crystal & system & method & remark & stable charge across the gap of amorphous InGa3Zn2O8 [e] \\
\hline
Sn_Ga + H near the interface of amorphous HfO2 on amorphous InGa3Zn2O8 & z = 2.6 Å into amorphous InGa3Zn2O8, with z = 0 at interface 1 & HSE & one site in one model; shallow levels aren't counted; includes a wider rearrangement of the stack & 2 \\
Mg_Ga + H near the interface of amorphous Al2O3 on amorphous InGa3Zn2O8 & z = 2.3 Å into amorphous InGa3Zn2O8, with z = 0 at interface 1 & HSE & one site in one model; shallow levels aren't counted & 0.00 \\